First-principles data

We ran r2SCAN on Pca2₁ Hf0.5Zr0.5O2 with 3.12% Co on cation sites, compensated by vacancies on 1.56% of O sites (σ = 0, Zr16Hf15CoO63 SQS (one configuration), monodomain, direction 1 = longest axis, direction 3 = +P defined from the fluorite structure) (remark: not checked against measurements) and found that its C11 is 349 GPa, its C22 is 385 GPa, its C33 is 388 GPa, its C23 is 126 GPa, its C13 is 104 GPa and its C12 is 133 GPa.
We ran r2SCAN on H_i in a-In-Zn-O (In:Zn = 5:1) (total charge -1, H lying 2.70 Å from the closest O and forming bonds of 1.83, 2.27 and 2.40 Å to In) (remark: a learned potential made the glass; this method's wavenumbers just missed their lab check) and found that its wavenumber of the stiffest harmonic H mode is 1420 1/cm and its Bader atomic charge of H is -0.45 e.
When AlN in the zinc blende structure with calcium occupying 4.17% of the cation sites and oxygen 4.17% of the anion sites (relaxed lattice parameters and positions (zero stress), one Al46Ca2N46O2 SQS, no configurational averaging) is calculated with r²SCAN+rVV10, the effective number of nearest neighbors of O is 3.5 and the average length of bonds to O is 1.900 angstrom.
We ran scalar-relativistic CCSD(T) on a single gas-phase pair of neutral Ru and Pt atoms (lowest state found, E(AB) − E(A) − E(B)) (remark: not checked against measurements; lacks spin-orbit coupling, which matters here; less sure, as one determinant describes the pair poorly) and found that its interatomic potential at 2.2 Å is -3.283 eV.
We ran r²SCAN with semicore states on an In atom (bonded to 5 O at 2.03 to 2.23 Å) in In-Ga-Zn oxide (amorphous, 10:1:1 metal atomic ratio) (quenched structure 4, no defects) (remark: such values missed their lab check, which had only other elements; a learned potential made the glass) and found that its ¹¹⁵In quadrupolar coupling constant C_Q is 85 MHz.
When an O atom (bonded to 2 In and 1 Ga; 2.93 Å from the defect) at interstitial H (charge -1; as a hydroxyl; nearest metals Ga at 2.6 Å, In at 2.6 Å, In at 2.6 Å, In at 2.7 Å and In at 3.2 Å) in amorphous In-Ga oxide (In:Ga = 1:1) is calculated with r2SCAN (remark: such values missed their lab check; a learned potential made the glass; it may ionize in a larger cell; metals trap two of the electrons, and in HSE06 such forms are almost never as stable as charge +1), the nuclear quadrupole coupling constant C_Q of ¹⁷O is 5.83 MHz and the EFG tensor asymmetry is 0.29.
When AlN, layered hexagonal, buckling suppressed by constraint, cation-site dopants Li (4.17%) and Ti (8.33%) (relaxed lattice parameters and positions (zero stress), one Al42Ti4Li2N48 SQS, no configurational averaging) is calculated with HSE06 on r²SCAN+rVV10 geometries (remark: not checked against measurements), the valence band offset relative to the wurtzite phase (anion-aligned) is 0.43 eV and the conduction band edge position relative to the wurtzite conduction band edge, aligned at the anions is -0.30 eV.
We ran LAK with a full core hole on r²SCAN geometries on an O atom (neighbours Ga at 1.88 Å (which has 4 O), Zn at 1.90 Å (4 O), Zn at 1.95 Å (4 O), Zn at 2.10 Å (4 O)) in amorphous In-Ga-Zn oxide (In:Ga:Zn = 3:1:2) (defect-free, quenched sample 4, 1 eV broadening, energy scale calibrated to ZnO's measured peak) (remark: such values missed their lab check; a learned potential made the glass) and found that its oxygen K-edge XAS onset (0.25 Mb cross-section threshold) is 532.58 eV, its center of mass of the O K-edge XAS spectrum between 528 and 548 eV is 538.69 eV, its energy position of peak 1 of 2 in the O K-edge X-ray absorption near-edge structure is 537.3 eV and its O K-edge NEXAFS peak energy (2nd peak out of 2) is 544.7 eV.
We ran ωB97M-V//ωB97X-D3(BJ) on the gas-phase dissociation Al(OEt)3 → Al(OEt)2 + OEt (remark: not checked against measurements; a structure keeps a stray imaginary mode) and found that its 0 K bond dissociation energy is 4.94 eV.
We ran rev-vdW-DF2//r²SCAN+rVV10 on the reaction [C4H10O3P]* + Mo(cht)(CO)3 → [C4H10O3P]Mo(cht)(CO)2* + CO (Mo(cht)(CO)3 = tricarbonyl(cycloheptatriene)molybdenum) at a full inhibitor layer of butylphosphonic acid (bound by BuPO3H2 → PC4H10O3* + ½ H2; 5.9 per nm²), less one molecule per cell, on bare molybdenum(110) (surface cell area 1.54 nm²) (remark: not checked against measurements; a structure isn't fully relaxed; from a constrained structure, not a true saddle; the reference layer relaxed to a lower form) and found that its TS energy relative to separated reactants is 4.63 eV and its E_a from the adsorbed state is 5.14 eV.
When an N atom (bonded to 2 C and Zr, and to Mg of the surface; one of 3 alike) of intact adsorbed ZrCp(NMe2)3 on bare (100) face of MgO (surface coverage 0.71 nm⁻²) is calculated with PBEsol ΔSCF on r²SCAN+rVV10 geometries (remark: not checked against measurements; a bond of the surface opens), the N 1s core-level shift relative to N bonded to 2 C and Zr in gas-phase ZrCp(NMe2)3 is -0.62 eV.
When an O atom (bonded to 2 In and 1 Ga; 3.47 Å from the defect) at an O vacancy (charge +2; the missing O was bonded to 2 In and 1 Ga; nearest metals In at 2.5 Å, In at 2.6 Å, Ga at 2.9 Å, Ga at 3.1 Å and In at 3.5 Å) in In-Ga-O in the amorphous phase (In:Ga at. ratio 3:1) is calculated with HSE06 on r²SCAN geometries (remark: such values missed their lab check; a learned potential made the glass), the nuclear quadrupole coupling constant C_Q of ¹⁷O is 5.72 MHz.
When the reaction SiH4(g) + Cl* → H* + SiH3Cl(g) (exchange with a surface group; the two bonds swap partners) at a surface Si atom on Cl-covered Si(001)-2×1, strained by +3.0% in its plane (2.51 nm² supercell) is calculated with transition-state theory on RPBE//r²SCAN+rVV10 (remark: not checked against measurements), the log₁₀ of the rate of crossing the barrier from the gas, per free site, in s⁻¹, at p = 1 Torr and T = 400 °C is -12.7, the log₁₀ of the rate of crossing the barrier from the gas, per free site, in s⁻¹, at p = 1 Torr and T = 600 °C is -9.0, the log₁₀ of the rate of crossing the barrier from the gas, per free site, in s⁻¹, at p = 1 Torr and T = 800 °C is -6.7 and the log₁₀ of the rate of crossing the barrier from the gas, per free site, in s⁻¹, at p = 1 Torr and T = 1000 °C is -5.0.
We ran r2SCAN on an O atom (bonded to 2 In and 1 Ga; 3.96 Å from the defect) at an O vacancy (charge +2; the missing O was bonded to 1 In and 2 Ga; nearest metals In at 2.2 Å, Ga at 2.2 Å, Ga at 2.3 Å, In at 3.4 Å and Zn at 3.4 Å) in In-Ga-Zn oxide (amorphous, 2:3:1 metal atomic ratio) (remark: not checked against measurements; a learned potential made the glass; without the cell's charged background, about 0.2 eV higher per unit of positive charge; with the core hole its sign may differ) and found that its O 1s binding energy shift in the initial-state approximation, relative to the O mean in the pristine film is 0.20 eV and its O 1s BE shift (initial state only, same atom, defective minus pristine) is 0.34 eV.
We ran ωB97X-D3(BJ) on the gas-phase pre-insertion complex of PtCl2(CO)2 and SiH2 leading to Pt(SiH2Cl)Cl(CO)2 (multiplicity: singlet) and found that its entropy with respect to the infinitely separated reactants (298 K, 1 bar) is -146.3 J/(mol K) and its sum of Hirshfeld atomic charges Σq over the fragment from reactant 1 is 0.24 e.
We ran r²SCAN+rVV10 on the reaction Al-O + H2 → Al-H + H-O of one molecule with one Al-O bond in amorphous Al2O3 network (attack on the Al of an AlO4 unit at one 1.72 Å bond chosen for a low saddle point, leaving O shared by 3 Al at 127° and 148° to that bond) (remark: barely checked against measurements; a learned potential made the glass; other bonds change too; probably about 0.2 eV too low, to judge by coupled cluster on molecules; the search is unsure in glasses with a metal; the attacked bond doesn't fully break; includes a lasting rearrangement of the glass; a higher saddle may lie on the way) and found that its saddle-point energy (isolated molecule + pristine glass taken as zero) is 1.01 eV.
When dissociative electron ionisation of an isolated AsH2Cl molecule into AsH2⁺, atomic chlorine and 2 outgoing electrons is calculated with ωB97M-V//ωB97X-D3(BJ) (remark: not checked against measurements), the thermochemical threshold E_th(0 K) is 12.44 eV.
When the reaction MoO2Cl2 → MoO2Cl* + Cl* at a full inhibitor layer of butylamine (bound by BuNH2 → C4H10N* + ½ H2; 5.6 per nm²) on bare (100) face of TiN (surface cell area 1.78 nm²) is calculated with optB88-vdW//r²SCAN+rVV10 (remark: not checked against measurements; the inhibitors move aside, over an unknown barrier), the ΔE_rxn (separated reactants → adsorbed products) is -3.30 eV.
We ran ωB97M-V//ωB97X-D3(BJ) on the gas-phase dissociation Al(C5Me5)Me⁺ → Al(C5Me5) + CH3⁺ (remark: not checked against measurements) and found that its ΔE_diss(0 K) is 6.25 eV.
When a single gas-phase pair of neutral Ti and Ir atoms (lowest-lying state found, rV(r)/(Z_1Z_2) in atomic units) is calculated with scalar-relativistic r²SCAN (remark: not checked against measurements; r2SCAN's free Ti atom has a configuration that isn't the lowest in CCSD(T); lacks spin-orbit coupling, which matters here), the screening function φ(1.6 Å) is -6.61e-05 and the screening function φ(1.8 Å) is -0.000345.
When regular Zn-O bonding site near the all-amorphous interface of HfO2 on InGa3Zn2O8 (0.2 Å into the amorphous InGa3Zn2O8 from interface 2, total charge 0, reaction: Zn-O + H2 → Zn-H + H-O) is calculated with HSE06 (remark: one path at one site in one model; not checked against measurements), the initial-state energy, E_IS, with the lone neutral site and H2 in the gas phase as the energy zero is 1.47 eV, the transition-state energy relative to the isolated neutral site and gas-phase H2 is 1.60 eV and the E_FS − E(site⁰) − E(H2, gas) is 0.77 eV.
We ran harmonic transition-state theory on optB88-vdW//rev-vdW-DF2 on the decomposition AlH3Cl* → AlH3* + Cl* over Al-terminated γ-TiAl(110) (remark: the same calculation in rev-vdW-DF2 missed its lab check on barriers; the saddle has no imaginary mode on a rigid slab) and found that its log10 of the reverse reaction rate per site in s⁻¹ at unit coverages and 300 °C is 10.5.
We ran LC-ωPBE-D3(BJ)/SMD//B3LYP-D4 with no outer waters on the complexation equilibrium [Zn(H2O)6]²⁺ + C8H4O4²⁻ ⇌ [Zn(C8H4O4)(H2O)5] + H2O in water (ligand, in any protonation state: phthalate) (remark: the same calculation in ωB97M-V/SMD missed its lab check; the method's mean absolute error on like measurements is 8.8 log units) and found that its common logarithm of the equilibrium binding constant at 25 °C is 10.5.
When Cl substituting for Al at the IrAl(110)/Ta-terminated WC-type TaN(0001) coincidence interface (interfacial solute density of one atom per 1.14 nm², 9:16 surface cells in coincidence at 5.9°, TaN side strained by -0.4% and -4.2%) is calculated with r2SCAN (remark: not checked against measurements; an idealized interface, with no sites tried inside the TaN; the host has moments that may be an artifact; the conductor would break within itself first), the solute energy on the TaN fracture surface minus that on a substitutional site in bulk IrAl is -5.80 eV.